Calculated properties

We ran r2SCAN+U on LiVF5·H2O (#5) and found that its density is 2.50 g/cm³ and its energy above competing phases is 48 meV/atom.
When Gd3Os (#62) is calculated with r2SCAN meta-GGA, the density is 10.06 g/cm³, the energy above competing phases is -7 meV/atom and the states at Fermi level is 0.68 per eV per atom.
When Nb5Ga3 (#140) is calculated with DFT (PBEsol), the density is 8.50 g/cm³ and the states at Fermi level is 0.59 per eV per atom.
We ran r2SCAN meta-GGA on BaNi2As4 (Fddd) and found that its density is 6.30 g/cm³, its energy above competing phases is 36 meV/atom, its cohesive energy is 3.82 eV/atom and its states at Fermi level is 0.44 per eV per atom.
We ran r2SCAN meta-GGA on L12 Pt3In (Pm-3m) and found that its density is 17.97 g/cm³, its energy above competing phases is -38 meV/atom, its cohesive energy is 5.29 eV/atom and its states at Fermi level is 0.78 per eV per atom. Experimentally, it has a density of 18.33 g/cm³ (yixunite).
We ran r2SCAN meta-GGA on CeRhGe (Pnma) and found that its density is 8.96 g/cm³, its energy above competing phases is 25 meV/atom, its cohesive energy is 5.38 eV/atom and its states at Fermi level is 0.45 per eV per atom.
When SrMg2H6 (P4/mmm) is calculated with r2SCAN meta-GGA, the density is 2.07 g/cm³, the energy above competing phases is 2 meV/atom and the cohesive energy is 2.55 eV/atom.
When AcAgBi2 (#129) is calculated with r2SCAN+rVV10, the density is 10.42 g/cm³, the energy above competing phases is -35 meV/atom, the cohesive energy is 3.70 eV/atom and the states at Fermi level is 0.29 per eV per atom.
We ran r2SCAN meta-GGA on Ni3VTe4 (#215) and found that its density is 6.57 g/cm³, its energy above competing phases is 57 meV/atom, its cohesive energy is 3.72 eV/atom and its states at Fermi level is 0.50 per eV per atom.
We ran r2SCAN meta-GGA on TaVO5 (#62) and found that its density is 4.50 g/cm³, its energy above competing phases is -37 meV/atom and its cohesive energy is 6.67 eV/atom.
When La8Ge5Te (I-4) is calculated with r2SCAN meta-GGA, the density is 6.35 g/cm³, the energy above competing phases is 19 meV/atom, the cohesive energy is 4.86 eV/atom and the states at Fermi level is 0.96 per eV per atom.
When BaRh2Si9 (C2/c) is calculated with r2SCAN meta-GGA, the density is 4.76 g/cm³, the energy above competing phases is 12 meV/atom and the cohesive energy is 4.96 eV/atom.
When CuPdS2 (Pmna) is calculated with r2SCAN meta-GGA, the density is 5.30 g/cm³, the energy above competing phases is 35 meV/atom, the cohesive energy is 3.82 eV/atom and the states at Fermi level is 0.29 per eV per atom.
We ran r2SCAN meta-GGA on barite-type BaSeO4 and found that its density is 4.90 g/cm³, its energy above competing phases is -149 meV/atom and its cohesive energy is 4.53 eV/atom.
We ran r2SCAN meta-GGA on CsN2 (#71) and found that its density is 3.45 g/cm³, its energy above competing phases is -47 meV/atom, its cohesive energy is 3.65 eV/atom and its states at Fermi level is 0.45 per eV per atom.
We ran r2SCAN meta-GGA on NiAu7 (#225) and found that its density is 17.83 g/cm³, its energy above competing phases is 77 meV/atom, its cohesive energy is 3.47 eV/atom and its states at Fermi level is 0.33 per eV per atom.
We ran r2SCAN+rVV10 on cubic BaF2 (Fm-3m) and found that its density is 4.98 g/cm³, its energy above competing phases is -836 meV/atom and its cohesive energy is 5.56 eV/atom. Experimentally, BaF2 (Fm-3m) has a density of 4.83 g/cm³ (293 K) and a cohesive energy of 367.4 kcal/mol, or 5.311 eV per atom.
We ran r2SCAN meta-GGA on Pt2CuIn (#123) and found that its density is 15.31 g/cm³, its energy above competing phases is 9 meV/atom, its cohesive energy is 4.84 eV/atom and its states at Fermi level is 0.26 per eV per atom.
When Ag2In2Te3S (#5) is calculated with r2SCAN meta-GGA, the density is 5.69 g/cm³, the energy above competing phases is 16 meV/atom and the cohesive energy is 2.94 eV/atom.
We ran r2SCAN meta-GGA on Ta2ReOs (#225) and found that its density is 19.12 g/cm³, its energy above competing phases is 28 meV/atom, its cohesive energy is 8.32 eV/atom and its states at Fermi level is 0.61 per eV per atom.
When β-ZrNiH (#63) is calculated with r2SCAN meta-GGA, the density is 7.30 g/cm³, the energy above competing phases is 82 meV/atom, the cohesive energy is 4.68 eV/atom and the states at Fermi level is 0.47 per eV per atom.
We ran r2SCAN meta-GGA on Cr3GeC (#63) and found that its density is 6.77 g/cm³, its energy above competing phases is -6 meV/atom, its cohesive energy is 4.43 eV/atom and its states at Fermi level is 0.45 per eV per atom.
When CuScSe2 (Pnma) is calculated with r2SCAN+rVV10, the density is 5.40 g/cm³, the energy above competing phases is 10 meV/atom and the cohesive energy is 4.71 eV/atom. When CuScSe2 (trigonal, P-3) is measured, the density is 5.39 g/cm³ (X-ray).
We ran r2SCAN meta-GGA on Ti4BeBi2 (#140) and found that its density is 7.59 g/cm³, its energy above competing phases is -28 meV/atom, its cohesive energy is 4.15 eV/atom and its states at Fermi level is 0.60 per eV per atom.